Calculated properties

[r²SCAN] SrNbWTe₅ [P1̄, #2]: E_f = -0.58 eV/atom
[r²SCAN] SrBiNbO₅ [P2₁/c, #14]: E_f = -2.55 eV/atom
[r²SCAN+U+rVV10] CrVF7 [P-1]: E_f = -2.96 eV/atom
[r²SCAN+rVV10] MnCu4C2S2 [P-1]: E_f = -0.25 eV/atom
[r²SCAN] MgTaO₃ [R32, #155]: E_f = -2.85 eV/atom
[r²SCAN] Ba₃Sc₂N₄ [C2/c, #15]: E_f = -1.17 eV/atom
[r²SCAN+U] MnTcO3 [R-3]: E_f = -1.88 eV/atom
[r²SCAN+U] InTiIrO₅ [Pna2₁, #33]: E_f = -2.03 eV/atom
[r²SCAN+rVV10] AgGaSnO₂ [P3̄, #147]: E_f = -1.28 eV/atom
[r²SCAN+rVV10] CuMgAlTe₃ [P2₁/c, #14]: E_f = -0.51 eV/atom
[r²SCAN+rVV10] HfGeAs₂ [P4/nmm, #129]: E_f = -0.52 eV/atom
[r²SCAN] LiMgH₃ [R3̄, #148]: E_f = -0.33 eV/atom